Task: estimate the r2SCAN meta-GGA result for the TiNi₃/GaN(0001) contact.
Answer: areal energy density of the interface 1.86 J m-2

Q: What does r2SCAN+rVV10 give for cubic Co₂FeAl(110) on top of cubic Si(110) (remark: this method failed a lab check: work of separation)?
A: The interface separation energy is 3.74 J m-2.

Q: What does r2SCAN+rVV10 with HSE06 band edges give for the cubic LaMg(110)/tetragonal HgCdTe₂(100) [zincblende (110)] contact (remark: this method failed a lab check: a barrier's change between two metals on one substrate)?
A: The n-SBH is -0.34 eV and the p-SBH is 0.77 eV.

Task: estimate the r2SCAN+rVV10 with HSE06 band edges result for the cubic HoRh(110)/tetragonal Cu₂CdSiTe₄(110) contact (remark: this method failed a lab check: a barrier's change between two metals on one substrate; 4f levels left out).
Answer: n-SBH 0.64 eV and p-SBH 0.50 eV